DFT results

crystal; case; functional; remark; result
a-InGaO (In:Ga = 1:2); "O atom (bonded to 3 Ga; 3.57 Å from the defect) at interstitial H (charge +1; as a hydroxyl; nearest metals Ga at 2.3 Å, Ga at 2.4 Å, In at 2.8 Å, Ga at 3.0 Å and Ga at 3.0 Å)"; LAK on r2SCAN geometries; "such values missed their lab check; a learned potential made the glass"; ¹⁷O quadrupole coupling C_Q (eQV_zz/h) 5.02 MHz
a-In–Ga–Zn–O with cation ratio In:Ga:Zn = 3:2:1; O atom (bonded to 3 Ga at 1.86 to 1.87 Å), quenched sample no. 5, free of defects; HSE06 on r2SCAN geometries; "such values missed their lab check; a learned potential made the glass"; ¹⁷O quadrupole coupling C_Q (eQV_zz/h) 5.82 MHz
In2O3 in the amorphous state; "O atom (bonded to 4 In; 2.64 Å from the defect) at an O vacancy with one H 2.6 Å away (charge -1; as H on metal; the missing O was bonded to 4 In; the metals nearest to the vacant site are In at 1.8 Å, In at 2.1 Å, In at 2.3 Å, In at 3.0 Å and In at 3.9 Å)"; r2SCAN; "such values missed their lab check; a learned potential made the glass; it may ionize in a larger cell; metals trap two of the electrons, and in HSE06 such forms are almost never as stable as charge +1"; "¹⁷O quadrupole coupling C_Q (eQV_zz/h) 1.93 MHz; asymmetry parameter of the nuclear quadrupole interaction 0.63"
amorphous In-Ga-Zn oxide (In:Ga:Zn = 1:4:1); "O atom (bonded to 1 In and 2 Ga; 2.96 Å from the defect) at interstitial H (charge -1; as a hydroxyl; nearest metals Ga at 2.5 Å, In at 2.7 Å, In at 2.8 Å, In at 3.2 Å and Ga at 3.2 Å)"; LAK on r2SCAN geometries; "such values missed their lab check; a learned potential made the glass; metals trap two of the electrons, and in HSE06 such forms are almost never as stable as charge +1"; ¹⁷O quadrupole coupling C_Q (eQV_zz/h) 5.11 MHz
a-In–Ga–Zn–O with cation ratio In:Ga:Zn = 1:1:2; "O atom (bonded to 1 In, 1 Ga and 2 Zn; 2.92 Å from the defect) at an O vacancy (charge +2; the missing O was bonded to 4 In; nearest metals In at 2.3 Å, In at 2.4 Å, In at 2.4 Å, Zn at 2.8 Å and In at 3.3 Å)"; LAK on r2SCAN geometries; "such values missed their lab check; a learned potential made the glass; includes a lasting rearrangement of the glass"; ¹⁷O quadrupole coupling C_Q (eQV_zz/h) -3.05 MHz
a-In–Ga–Zn–O with cation ratio In:Ga:Zn = 2:1:2; "O atom (bonded to 1 In, 1 Ga and 1 Zn; 2.96 Å from the defect) at interstitial H (charge +1; as a hydroxyl; nearest metals Ga at 2.4 Å, Zn at 2.4 Å, Ga at 2.9 Å, Zn at 3.0 Å and In at 3.3 Å)"; r2SCAN; "such values missed their lab check; a learned potential made the glass"; "¹⁷O quadrupole coupling C_Q (eQV_zz/h) 5.17 MHz; asymmetry parameter of the nuclear quadrupole interaction 0.78"
a-InGaO (In:Ga = 1:5); "O atom (bonded to 2 In and 2 Ga; 3.37 Å from the defect) at an O vacancy with one H 3.2 Å away (charge -1; as H on metal; the missing O was bonded to 3 Ga; the metals nearest to the vacant site are Ga at 1.6 Å, In at 1.8 Å, Ga at 2.1 Å, Ga at 3.1 Å and Ga at 3.4 Å)"; r2SCAN; "such values missed their lab check; a learned potential made the glass; metals trap two of the electrons, and in HSE06 such forms are almost never as stable as charge +1"; "¹⁷O quadrupole coupling C_Q (eQV_zz/h) 1.85 MHz; asymmetry parameter of the nuclear quadrupole interaction 0.66"
amorphous In-Zn oxide (In:Zn = 1:3); O atom (bonded to 1 In and 3 Zn at 1.92 to 2.43 Å), defect-free, quenched sample 6; HSE06 on r2SCAN geometries; "such values missed their lab check; a learned potential made the glass"; ¹⁷O quadrupole coupling C_Q (eQV_zz/h) 3.45 MHz